Calculated properties

LC-ωPBE-D3(BJ)/SMD//B3LYP-D4 with no outer waters predicts that the aqueous conversion of [Cu(C7H5O2)(H2O)5]⁺ (octahedral, doublet, ligand bound by 1 carboxyl O) to [Cu(C7H5O2)(H2O)4]⁺ (square pyramidal, doublet, ligand bound by 1 carboxyl O) (balanced by liquid water; ligand, in any protonation state: benzoate) (remark: not checked against measurements) has a standard Gibbs energy change at 25 °C of -3.9 kJ/mol.

r2SCAN-D4/SMD//B3LYP-D4 with no outer waters gives the aqueous conversion of [Si(C3H2O4)(C3H3O4)(OH)(H2O)2] (octahedral, singlet, ligand bound by 3 carboxyl O, protonated at carboxyl O) to [Si(C3H2O4)2(H2O)2] (octahedral, singlet, ligand bound by 4 carboxyl O) (balanced by liquid water; ligand, in any protonation state: malonate) (remark: not checked against measurements) a standard Gibbs energy change at 25 °C of -1.0 kJ/mol.